## amorphous gallium-zinc oxide (2:1 Ga:Zn), Ga atom (bonded to 4 O; 3.28 Å from the defect) at interstitial H (charge -1; as H on metal; nearest metals Ga at 1.6 Å, Ga at 3.3 Å, Ga at 3.4 Å, Ga at 3.5 Å and Ga at 3.5 Å)
DFT (r2SCAN) results
remark: not checked against measurements; a learned potential made the glass; usually not the lowest form at this charge; without the cell's charged background, about 0.2 eV higher per unit of positive charge; with the core hole its sign may differ
initial-state chemical shift of the Ga 1s binding energy from its mean in the defect-free film: -0.05 eV
defect-induced initial-state shift in the Ga 1s binding energy of the same atom: 0.05 eV

## amorphous indium-gallium oxide (1:2 In:Ga), Ga atom (bonded to 4 O; 2.89 Å from the defect) at an O vacancy holding one H (charge -1; as H on metal; the missing O was bonded to 2 In and 1 Ga; nearest metals In at 1.6 Å, Ga at 1.8 Å, In at 2.5 Å, Ga at 3.1 Å and Ga at 3.3 Å)
DFT (r2SCAN) results
remark: not checked against measurements; a learned potential made the glass; metals trap two of the electrons, and in HSE06 such forms are almost never as stable as charge +1; without the cell's charged background, about 0.2 eV higher per unit of positive charge; with the core hole its sign may differ
initial-state chemical shift of the Ga 1s binding energy from its mean in the defect-free film: 0.03 eV
defect-induced initial-state shift in the Ga 1s binding energy of the same atom: -0.21 eV

## non-crystalline In–Ga–Zn oxide with [In]:[Ga]:[Zn] = 2:3:1, Ga atom (with a share of the trapped electrons; neighbours O at 1.82, 1.87 and 1.99 Å; nearest metal In at 2.71 Å; 1.54 Å from the defect) at an O vacancy (charge 0; the missing O was bonded to 2 In and 1 Ga; nearest metals Ga at 1.5 Å, In at 1.7 Å, In at 2.5 Å, Ga at 2.8 Å and Zn at 3.1 Å)
DFT (r2SCAN) results
remark: not checked against measurements; a learned potential made the glass; with the core hole its sign may differ
initial-state chemical shift of the Ga 1s binding energy from its mean in the defect-free film: 0.28 eV
defect-induced initial-state shift in the Ga 1s binding energy of the same atom: 0.41 eV

## amorphous In-Ga oxide (In:Ga = 1:5), Ga atom (with a share of the trapped electrons; neighbours O at 1.86, 1.90 and 1.98 Å; nearest metal Ga at 2.48 Å; 3.52 Å from the defect) at interstitial H (charge -1; as a hydroxyl; nearest metals Ga at 2.4 Å, Ga at 2.5 Å, In at 2.6 Å, Ga at 3.0 Å and Ga at 3.1 Å)
DFT (r2SCAN) results
remark: not checked against measurements; a learned potential made the glass; metals trap two of the electrons, and in HSE06 such forms are almost never as stable as charge +1; without the cell's charged background, about 0.2 eV higher per unit of positive charge; with the core hole its sign may differ
initial-state chemical shift of the Ga 1s binding energy from its mean in the defect-free film: -0.12 eV
defect-induced initial-state shift in the Ga 1s binding energy of the same atom: -0.09 eV

## amorphous gallium-zinc oxide (1:1 Ga:Zn), Ga atom (bonded to 4 O; 3.18 Å from the defect) at an O vacancy holding one H (charge +1; as H on metal; the missing O was bonded to 1 Ga and 2 Zn; nearest metals Zn at 1.6 Å, Zn at 1.9 Å, Ga at 2.8 Å, Ga at 3.2 Å and Ga at 3.4 Å)
DFT (r2SCAN) results
remark: not checked against measurements; a learned potential made the glass; includes a lasting rearrangement of the glass; without the cell's charged background, about 0.2 eV higher per unit of positive charge; with the core hole its sign may differ
initial-state chemical shift of the Ga 1s binding energy from its mean in the defect-free film: 0.03 eV
defect-induced initial-state shift in the Ga 1s binding energy of the same atom: -0.03 eV

## amorphous Ga2O3, Ga atom (bonded to 5 O; 3.28 Å from the defect) at an O vacancy holding two H (charge 0; as two H on metals; the missing O was bonded to 3 Ga; nearest metals Ga at 1.9 Å, Ga at 2.2 Å, Ga at 2.6 Å, Ga at 2.7 Å and Ga at 2.9 Å)
DFT (r2SCAN) results
remark: not checked against measurements; a learned potential made the glass; with the core hole its sign may differ
initial-state chemical shift of the Ga 1s binding energy from its mean in the defect-free film: -0.07 eV
defect-induced initial-state shift in the Ga 1s binding energy of the same atom: 0.14 eV

## amorphous Ga-Zn oxide (Ga:Zn = 5:1), Ga atom (bonded to 4 O; to 5 O without the defect; 3.69 Å from the defect) at an O vacancy with one H 3.9 Å away (charge +1; as H on metal; the missing O was bonded to 3 Ga; the metals nearest to the vacant site are Ga at 1.8 Å, Ga at 2.1 Å, Ga at 2.4 Å, Ga at 2.9 Å and Ga at 3.2 Å)
DFT (r2SCAN) results
remark: not checked against measurements; a learned potential made the glass; without the cell's charged background, about 0.2 eV higher per unit of positive charge; with the core hole its sign may differ
initial-state chemical shift of the Ga 1s binding energy from its mean in the defect-free film: -0.12 eV
defect-induced initial-state shift in the Ga 1s binding energy of the same atom: 0.00 eV

## non-crystalline In–Ga–Zn oxide with [In]:[Ga]:[Zn] = 1:4:1, Ga atom (bonded to 4 O; 3.84 Å from the defect) at an O vacancy holding one H (charge +1; as H on metal; the missing O was bonded to 1 In, 2 Ga and 1 Zn; nearest metals Ga at 1.8 Å, Zn at 2.1 Å, Ga at 2.3 Å, In at 2.4 Å and Ga at 3.5 Å)
DFT (r2SCAN) results
remark: not checked against measurements; a learned potential made the glass; without the cell's charged background, about 0.2 eV higher per unit of positive charge; with the core hole its sign may differ
initial-state chemical shift of the Ga 1s binding energy from its mean in the defect-free film: 0.71 eV
defect-induced initial-state shift in the Ga 1s binding energy of the same atom: 0.17 eV